Computed values

Q: What does rev-vdW-DF2 give for Nb2Pt2S7Br in No. 8 (near configuration)?
A: The pair binding energy (negative = bound) is 0.895 eV.

Task: estimate the PET-OMAD-S+D3(BJ) (machine-learned potential) result for a sheet of ScBiTe3 in No. 160 (1L).
Answer: cleavage energy 0.82 J/m2

Q: What does HSE06 give for a selenium substitutional on tellurium (Se(Te)) in NiAs-type PdTe (1 of 16 replaced)?
A: The DOS within ~0.4 eV of EF is 0.405 states/eV per atom.

Task: estimate the HSE06 result for a nitrogen substitutional on sulfur (N(S)) (site 2 of 3) in a sheet of HfPt2S3Se3 (1 of 9 replaced) (remark: doubtful).
Answer: E_vac − E_CBM 5.12 eV

Task: estimate the r2SCAN result for a (001) slab of Co3Si in No. 63 (film 7.3 angstroms in thickness).
Answer: magnetization M 1.13 μB/atom

Task: estimate the PBEsol result for a (010) film of Y3FeAg (film thickness ~8 Å, plane indexed on the ordered lattice, Au replacing the outermost Ag atoms).
Answer: nearest-neighbor distance averaged over all atoms 2.569 Å, thickness d from the bottommost to the topmost atom 5.890 Å and separation between a replacement atom and the closest atom in the rest of the thin film 2.914 Å

Q: What does r2SCAN+D3(BJ) give for a neutral nitrogen vacancy (V(N)) (site 7 of 7) in Ga4Al4N7P in No. 8 (32-atom simulation cell, with respect to the elemental phases)?
A: The E_f is 5.65 eV.

Task: estimate the HSE06 result for a (010) slab of CoCu5Al4 in No. 12 (film 4.0 angstroms in thickness).
Answer: work function φ 4.52 eV

Task: estimate the SOGGA result for a neutral indium-on-gallium antisite (In(Ga)) (site 1 of 5) in a sheet of InGa5TeSe5 (36-atom simulation cell) (remark: doubtful).
Answer: E_vac − E_CBM 4.00 eV

Task: estimate the PET-OMat-S (machine-learned potential) result for Ba4RhAu in No. 123.
Answer: E_form -0.31 eV atom⁻¹

Q: What does WC give for ScSbTe3 in No. 62?
A: The electron effective mass m* is 0.50 m₀.

Q: What does HSE06 give for the (100) surface of Zn2Ga2Al3 in C2/m (5.7 Å film) (remark: doubtful)?
A: The DOS within ~0.2 eV of EF is 0.408 states/eV per atom.

Q: What does optB86b-vdW give for a substitutional silver impurity (Ag(W)) (14-fold site) in A15 W (dopant: Ag, 12.5%)?
A: The DOS within ~0.4 eV of EF is 0.696 states/eV per atom.

Q: What does PET-MAD-S 1.6 (machine-learned potential) give for Cs5KH4F2 in C2/m?
A: The compression modulus is 13 GPa.

Task: estimate the LDA result for a sheet of HfSn2S6 in No. 12 (1L).
Answer: ionisation energy 6.73 eV

Q: What does HSE06 give for CuPtF6 in No. 2?
A: The computed energy separation between the highest filled and lowest empty states is 3.574 eV and the maximum local spin moment is 0.854 Bohr magnetons.